| Crystal | System | Method | Remark | Result |
|---|---|---|---|---|
| chlorine-doped SnO2 (P42/mnm) with [Cl_O] = 8.6×10²⁰ cm⁻³ (1.56% of that sublattice) | neutral dopants in a periodic supercell, undoped r2SCAN lattice parameters, C2v site symmetry, without SOC | DFT (r2SCAN) | not checked against measurements; another form is close in energy, and other methods may prefer it | electron Fermi energy (EF − Ec) from the unperturbed host band structure at the same carrier concentration 1.115 eV; density of states at the Fermi energy for a rigid-band model of the pristine host with equal electron density 1.5e+21 per eV per cm³ |
| tantalum-doped SnO2 (P42/mnm) with [Ta_Sn] = 5.7×10²⁰ cm⁻³ (2.08% of that sublattice) | periodic dopants in the neutral charge state, lattice vectors of the r2SCAN-relaxed undoped host, spin-orbit effects omitted | DFT (r2SCAN) | not checked against measurements | electron Fermi energy (EF − Ec) from the unperturbed host band structure at the same carrier concentration 0.899 eV; density of states at the Fermi energy for a rigid-band model of the pristine host with equal electron density 1.2e+21 per eV per cm³ |
| ZnO (P63mc) with Mo on 6.25% of the Zn sites (2.6×10²¹ cm⁻³) | periodic array of neutral dopants, at the undoped r2SCAN lattice, no spin-orbit coupling | TASK on r2SCAN geometries | not checked against measurements; the band is ill-defined, so it's taken as rigid; dopant states pin the Fermi level, so the carrier count is an estimate | Fermi level position above the CBM 1.441 eV |
| heavily phosphorus-doped 3C-SiC (F-43m) with 0.926% carbon-site substitution (4.5×10²⁰ cm⁻³) | periodic dopants in the neutral charge state, lattice vectors of the r2SCAN-relaxed undoped host, spin-orbit effects omitted | LAK on r2SCAN geometries | not checked against measurements | electron Fermi energy (EF − Ec) from the unperturbed host band structure at the same carrier concentration 0.295 eV; density of states at the Fermi energy for a rigid-band model of the pristine host with equal electron density 2.4e+21 per eV per cm³ |
| Sb-doped 4H-SiC (P6₃mc, 3.0×10²¹ cm⁻³, 6.25% of Si sites substituted) | charge-neutral periodic doping, quasicubic site bonded to 4 carbon atoms, cell fixed to the undoped r2SCAN lattice, dopant site symmetry 3m, no spin-orbit interaction | DFT (r2SCAN) | not checked against measurements; another form is close in energy, and other methods may prefer it | EF − EC (undoped host with the same number of electrons in jellium) 0.546 eV |
| GaN (space group P6_3mc) doped with 6.1×10²⁰ cm⁻³ of O replacing 1.39% of the N atoms | periodic dopants in the neutral charge state, lattice vectors of the r2SCAN-relaxed undoped host, spin-orbit effects omitted | DFT (r2SCAN) | not checked against measurements | EF − EC (undoped host with the same number of electrons in jellium) 0.970 eV |
| tungsten-doped SnO2 (P42/mnm) with [W_Sn] = 8.6×10²⁰ cm⁻³ (3.12% of that sublattice) | periodic dopants in the neutral charge state, lattice vectors of the r2SCAN-relaxed undoped host, spin-orbit effects omitted | TASK on r2SCAN geometries | not checked against measurements; dopant states pin the Fermi level, so the carrier count is an estimate | electron Fermi energy (EF − Ec) from the unperturbed host band structure at the same carrier concentration 0.786 eV; density of states at the Fermi energy for a rigid-band model of the pristine host with equal electron density 1.2e+21 per eV per cm³ |
| R3m InGaZnO4 with 11.1% of the Ga atoms replaced by W (1.4×10²¹ cm⁻³) | periodically doped crystal, Ga and Zn segregated by layer, neutral dopants in a Cs configuration, cell held at the pristine r2SCAN size and shape, no spin-orbit interaction | TASK on r2SCAN geometries | not checked against measurements; another form is close in energy, and other methods may prefer it | EF − EC (undoped host with the same number of electrons in jellium) 1.261 eV |
| SnO2 (P42/mnm) with Sb on 6.25% of the Sn sites (1.7×10²¹ cm⁻³) | periodic array of neutral dopants, at the undoped r2SCAN lattice, no spin-orbit coupling | DFT (r2SCAN) | not checked against measurements | electron Fermi energy (EF − Ec) from the unperturbed host band structure at the same carrier concentration 1.580 eV; density of states at the Fermi energy for a rigid-band model of the pristine host with equal electron density 2.3e+21 per eV per cm³ |
| heavily tellurium-doped 3C-SiC (F-43m) with 1.56% silicon-site substitution (7.6×10²⁰ cm⁻³) | periodic dopants in the neutral charge state, lattice vectors of the r2SCAN-relaxed undoped host, spin-orbit effects omitted | HSE06 on r2SCAN geometries | not checked against measurements | electron Fermi energy (EF − Ec) from the unperturbed host band structure at the same carrier concentration 0.658 eV; density of states at the Fermi energy for a rigid-band model of the pristine host with equal electron density 3.9e+21 per eV per cm³ |
| Si (Fd-3m) with Sb on 1.85% of the Si sites (9.2×10²⁰ cm⁻³) | periodic array of neutral dopants, at the undoped r2SCAN lattice, no spin-orbit coupling | TASK on r2SCAN geometries | not checked against measurements | electron Fermi energy (EF − Ec) from the unperturbed host band structure at the same carrier concentration 0.270 eV; density of states at the Fermi energy for a rigid-band model of the pristine host with equal electron density 6.2e+21 per eV per cm³ |
| R3m InGaZnO4 with 11.1% of the In atoms replaced by Sn (1.4×10²¹ cm⁻³) | crystal with separate Ga and Zn layers, neutral dopants in a periodic supercell, undoped r2SCAN lattice parameters, without SOC | HSE06 on r2SCAN geometries | not checked against measurements | electron Fermi energy (EF − Ec) from the unperturbed host band structure at the same carrier concentration 1.329 eV; density of states at the Fermi energy for a rigid-band model of the pristine host with equal electron density 2e+21 per eV per cm³ |
| 3C-SiC (F-43m) with Sb on 3.12% of the C sites (1.5×10²¹ cm⁻³) | periodic array of neutral dopants, at the undoped r2SCAN lattice, no spin-orbit coupling | TASK on r2SCAN geometries | not checked against measurements | electron Fermi energy (EF − Ec) from the unperturbed host band structure at the same carrier concentration 0.688 eV; density of states at the Fermi energy for a rigid-band model of the pristine host with equal electron density 3.7e+21 per eV per cm³ |
| bulk Ge (Fd-3m) containing Bi_Ge defects at a site fraction of 0.781% (3.4×10²⁰ cm⁻³) | periodic charge-neutral doping, pristine r2SCAN lattice constants, SOC not included, using the L-valley conduction band edge | TASK on r2SCAN geometries | not checked against measurements; the sampled k-points may miss some valleys | Fermi level position above the CBM 0.275 eV |
| GaN (hexagonal, P63mc) with 2.78% Te occupancy on the N site (1.2×10²¹ cm⁻³) | periodic dopants in the neutral charge state, lattice vectors of the r2SCAN-relaxed undoped host, spin-orbit effects omitted | TASK on r2SCAN geometries | not checked against measurements | Fermi level position above the CBM 1.265 eV |
| heavily antimony-doped 3C-SiC (F-43m) with 1.56% carbon-site substitution (7.6×10²⁰ cm⁻³) | periodic dopants in the neutral charge state, lattice vectors of the r2SCAN-relaxed undoped host, spin-orbit effects omitted | HSE06 on r2SCAN geometries | not checked against measurements; the Fermi level is uncertain | Fermi level position above the CBM 0.378 eV |